We ran r²SCAN+rVV10 on the (10-10) surface of LaPdPb (space group P-62m) (20.1 Å film) and found that its density of states within about 0.2 eV of the Fermi level is 0.442 states/eV per atom.
When a $\mathrm{Si_{Ni}}^{0}$ center (site 3 of 3) in tetragonal Ca2 In1 Ni4 Si3 (space group P$\bar{4}$m2, tetragonal) (supercell of 30 atoms) is calculated with AM05, the density of states within about 0.4 eV of the Fermi level is 0.532 states/eV per atom.
When the (110) surface of tetragonal Fe3 Mn2 Ni2 Pd3 (space group P4mm, tetragonal) (7.6 Å slab) is calculated with HSE06 hybrid DFT (remark: not the ground state), the net moment is 2.08 μB/atom.
We ran r2SCAN meta-GGA on monoclinic Fe2 Pd5 Pt2 (space group C2/m, monoclinic) and found that its density of states within about 0.2 eV of the Fermi level is 0.659 states/eV per atom, its spin polarisation near the Fermi level is -40.92 % and its largest spin moment on one atom is 3.504 μB.
We ran GGA-PBEsol on the (101) surface of tetragonal Ca5 Mg4 Y1 (space group P4/mmm, tetragonal) (15.2 Å slab) and found that its surface energy is 0.72 J/m2.
When rhombohedral Li1 Nb1 Se3 (space group R$\bar{3}$, rhombohedral) is calculated with OFR2, the theoretical band gap is 0.75 eV.
We ran HSE06 hybrid DFT on triclinic Ba2 S1 Se3 (space group P1, triclinic) and found that its energy of formation is -1.57 eV/atom.
We ran r2SCAN meta-GGA on the (100) surface of tetragonal Cu1 Ni1 Si2 Zr1 (space group I$\bar{4}$m2, tetragonal) (3.7 Å slab) and found that its theoretical band gap is 0.00 eV.
When Au substituting for Zn (4-fold site) in Ba2AgZn3Sb4 (space group C222) (1 in 9) is calculated with GGA-PBEsol, the lattice constant a is 7.024 Å, the lattice constant b is 6.990 Å, the lattice constant c is 10.44 Å, the mean distance from the doped site to its 4 nearest neighbours is 2.874 Å and the change in volume per atom is -0.052 %.
We ran r²SCAN+rVV10+SOC on orthorhombic Hf2 N1 Ti2 (space group Cmmm, orthorhombic) and found that its energy of formation is -0.85 eV/atom.
When monoclinic As1 I5 Pb4 (space group C2/m, monoclinic) is calculated with PET-MAD-S 1.6+D3(BJ) (machine-learned potential), the energy of formation is -0.78 eV/atom.
We ran DFT-LDA on the (010) surface of monoclinic Be2 Te3 Zn1 (space group Cc, monoclinic) (18.3 Å slab) and found that its electron affinity is 3.41 eV.
We ran HLE16 on monoclinic Mg4 S1 Te3 (space group Cm, monoclinic) and found that its theoretical band gap is 3.03 eV.
When a $\mathrm{Pb_{Pd}}$ center in orthorhombic Pd2 Ta1 (space group Immm, orthorhombic) (1-in-18 replacement) is calculated with BEEF-vdW, the density of states within about 0.4 eV of the Fermi level is 0.550 states/eV per atom.
We ran HSE12 on rhombohedral Ag1 Ba8 Rh3 (space group R$\bar{3}$m, rhombohedral) and found that its density of states within about 0.4 eV of the Fermi level is 0.509 states/eV per atom.
We ran r2SCAN meta-GGA on the (110) surface of tetragonal Au1 Ir2 Zn3 (space group P4/mmm, tetragonal) (8.7 Å slab) and found that its surface energy is 1.58 J/m2.
We ran HSE06 hybrid DFT on trigonal F6 Tl2 Zr1 (space group P$\bar{3}$m1, trigonal) and found that its theoretical widest gap near the Fermi level is 6.168 eV and its theoretical gap between filled and empty levels is 6.168 eV.
We ran HSE06 hybrid DFT on the (101) surface of tetragonal Ba3 Mg2 Zn1 (space group P4/mmm, tetragonal) (11.7 Å slab) and found that its density of states within about 0.2 eV of the Fermi level is 0.892 states/eV per atom.
When the (0001) surface of trigonal Co9 Mo1 Ta2 (space group P$\bar{3}$m1, trigonal) (6.2 Å slab) is calculated with GGA-PBEsol, the surface energy is 3.00 J/m2.
When the (0001) surface of hexagonal Ni1 Se1 (space group P6$_{3}$/m, hexagonal) (7.5 Å slab) is calculated with GGA-PBEsol, the work function is 4.66 eV.
When cubic C1 Mg1 Ti3 (space group Pm$\bar{3}$m, cubic) is calculated with HSE06 hybrid DFT, the density of states within about 0.4 eV of the Fermi level is 0.418 states/eV per atom.
When a $\mathrm{v_{Bi}}^{0}$ center (next to 6 S) in trigonal Bi3 S2 Te1 (space group P$\bar{3}$m1, trigonal) (supercell size: 48 atoms, reference: pure elements) is calculated with r²SCAN+D3(BJ) (remark: doubtful), the defect formation energy is 2.87 eV.
When a $\mathrm{Hf_{Zr}}$ center in trigonal Si3 Y4 Zr1 (space group P$\bar{3}$1m, trigonal) (1-in-4 replacement) is calculated with DFT-LDA (remark: doubtful: it includes the strain energy of another functional's geometry), the substitution energy is 0.16 eV.
When orthorhombic Al2 B1 In1 P4 (space group Amm2, orthorhombic) is calculated with SevenNet-l3i5 (machine-learned potential), the elastic Debye temperature is 429.3 K.